DFT results

PBE+D4 predicts that the point defect Se_Ag^{×} in cubic AgSe (space group F-43m) (32-atom cell, Se-rich growth conditions) has a formation energy of 0.16 eV.
HSE03 predicts that the (100) tetragonal GaIn2As3 surface (space group I-4m2) (4.2-Å-thick slab) has an ionization potential of 5.34 eV.
DFT (PBE) gives the (001) surface of MoCr2Ge6 (space group C222) (13.4 Å film) (remark: doubtful) a mean distance to the nearest neighbour of 2.515 Å, a distance between the film's outermost nuclei of 11.47 Å and a shortest distance between two atoms of 2.399 Å.
DFT (PBEsol) gives the (110) surface of HgTe (space group F-43m) (11.6 Å film) a calculated band gap of 0.38 eV. As measured, bulk HgTe (F-43m) has a band gap of 0.0 eV (300 K).
DFT-LDA gives the (110) orthorhombic GaInAlPSb2 surface (space group C222_1) (17.2-Å-thick slab) an electron affinity of 3.90 eV.
DFT (PBE) predicts that the point defect Sn_Pb in orthorhombic TaPb2ScO6 (space group Pmm2) (substituted fraction x = 1/8) (remark: doubtful: it includes the strain energy of another functional's geometry) has a substitution energy of 0.35 eV.
DFT (PBEsol) gives the (110) orthorhombic Cu2Ni surface (space group Immm) (10.2-Å-thick slab) a surface energy of 1.84 J/m2.
PW91 gives a (010) film of NiSi (about 10 Å thick, with Pt for the outermost Ni) a density of states within about 0.2 eV of the Fermi level of 0.281 states/eV per atom.
PBE0 gives a neutral Na vacancy in NaSi2N3 (space group Cm) (36-atom cell) (remark: doubtful) a net spin moment of the cell of 0.250 μB and a largest spin moment on one atom of 0.081 μB.
DFT (r2SCAN) gives the point defect v_Ba^{×} (8-fold site) in tetragonal Ba3GeO5 (space group I4/mcm) (36-site supercell) a calculated widest gap near the Fermi level of 4.009 eV and a calculated gap between filled and empty levels of 0.000 eV.
DFT (PBEsol) predicts that the point defect Cd_Ga (4-fold site) in tetragonal Ga4Sr (space group I4/mmm) (doped with 12.5% cadmium) has a density of states within about 0.4 eV of the Fermi level of 0.269 states/eV per atom.
DFT (PBE) gives the point defect Al_Si in tetragonal TiYSi (space group P4/nmm) (doped with 25% aluminum) a density of states within about 0.4 eV of the Fermi level of 1.153 states/eV per atom.
HSE06@PBE gives Sn2SSe (space group Pmc21) a calculated smallest direct gap of 1.250 eV.
PBE+D3(BJ) gives In9AlGa2Te3Se9 (space group P31m) a volume of 29.1 Å³/atom.
DFT-LDA gives trigonal Mg3S2Se (space group P3m1) a lattice constant a of 4.023 Å and a lattice constant c of 9.869 Å.
DFT-LDA gives the (110) rocksalt titanium mononitride surface (space group Fm-3m) (10.5-Å-thick slab) (remark: doubtful: it includes the strain energy of another functional's geometry) a surface energy of 3.35 J/m2.
DFT (PBE) predicts that orthorhombic ordered W0.5Mo0.5 (space group Cmmm) has a density of states within about 0.2 eV of the Fermi level of 0.547 states/eV per atom and a mean Fermi velocity of 7.615 10⁵ m/s.
PET-OMat-S (machine-learned potential) predicts that tetragonal NiPtCo (space group I4mm) has a bulk modulus of 192 GPa.
DFT (PBE) gives the (100) monoclinic ordered TiGe0.5Si1.5 surface (space group C2) (6.4-Å-thick slab) a surface energy of 1.72 J/m2.
revPBE+SOC gives trigonal AlGa2PAs2 (space group P3m1) a calculated band gap of 0.79 eV.
PET-OMat-S (machine-learned potential) predicts that the point defect v_Ti^{×} in cubic Zn3AgTiP4 (space group P-43m) (36 atoms per supercell, pure elements as reference) has a formation energy of 4.62 eV.
DFT (PBE) predicts that tetragonal SnCo2V2Si (space group P-4m2) (remark: doubtful) has a mean electronic relative permittivity of 30.93 and a long-wavelength refractive index (mean over directions) of 5.562.
PBEsol+D3(BJ) gives a two-dimensional (2D) nanosheet of monoclinic Sn2AsPCl2 (space group Pm) (2-layer stack) (remark: doubtful) an electron affinity of 4.03 eV.
DFT-LDA gives a sheet of SnBiSbTe4 (space group R3m) (1 layer) an electron affinity of 4.59 eV.